Calculated properties

cubic BaSnO3 (Pm-3m), (210) surface by r2SCAN+rVV10 -> E$_{surf}$ 1.7 J/m²
Ag$_2$AsS$_2$ (No. 7) by r2SCAN+rVV10 -> E$_{form}$ -0.2 eV atom⁻¹
Sr3In2 (I4/mmm) by r2SCAN+rVV10 -> middle principal plasma frequency normalised by the highest 1, solar-weighted absorptance of a planar surface 36 %, visible light transmission (VLT) at 10 nm film thickness 48 %, Q$_{LSP}$ (−ε′/ε″) at 633 nm 0.98, R(633 nm) 66 %, reflectivity difference ΔR between polarisations at λ = 633 nm 4 points
AlFe (No. 123) by Meep, on r2SCAN -> extinction ratio of the wire grid at 248 nm 33.4 dB, transmittance of the wire-grid polariser at a wavelength of 248 nm 44 %
ordered Sc$_{0.5}$Al$_{0.5}$N (No. 33) by r²SCAN -> lattice thermal conductivity along the most conductive direction at 300 K (r2SCAN) 43.22 W/mK
(100) LaLiO$_8$W$_2$ surface (No. 2) by r²SCAN -> E$_{surf}$ 0.5 J/m²
La$_3$O$_{12}$Sb$_5$ (No. 217), temperature: 300, grain: 20 by r²SCAN -> c-axis κ$_{lat}$ at 300 K from first-principles Boltzmann transport (r²SCAN) 1.69 W/mK
In$_2$Se$_6$Zn$_3$ (No. 146) by r2SCAN with the gap of HSE06, with independent particles -> highest principal refractive index n$_{max}$ (1550 nm) 2.57
Ca$_5$O$_6$Sr (No. 12) by HSE06 -> computed energy band gap 5.2 eV
W$_7$Zr (No. 229) by r²SCAN -> magnetization M 0.0 Bohr magnetons per atom
MgP2O6 (C2/c) by Boltzmann equation in r2SCAN -> r2SCAN BTE coherent share of κ$_{lat}$ at 300 K 4.93 %, lattice thermal conductivity anisotropy ratio κ$_{max}$/κ$_{min}$ at 300 K (BTE, r2SCAN) 2.69, r2SCAN BTE phonon thermal conductivity κ$_{ph}$ in the direction of poorest heat conduction at 300 K 4.93 W/mK, mean phonon Γ/ω at 300 K (r2SCAN BTE) 1.32 %, average κ$_L$ (r2SCAN, 300 K) 7.9 W/mK
(010) CdHg$_2$STe$_2$ surface (No. 44) by r2SCAN+rVV10 -> E$_{surf}$ 0.2 J/m²
Al$_6$MoNb (No. 123) by r²SCAN -> magnetization M 0.0 Bohr magnetons per atom
Nb$_3$P (No. 86) by r²SCAN -> magnetization M 0.0 Bohr magnetons per atom
Co$_2$Ga$_3$Y (No. 63) by r²SCAN -> V/N 16 Å^3/atom
Bi$_2$MgSn$_2$ (No. 36) by r2SCAN+rVV10 -> ρ 7.66 g/cm^3, energy above the convex hull of competing phases 133 meV atom⁻¹, cohesive energy 2.74 eV atom⁻¹, D(E$_F$) 0.30 per eV per atom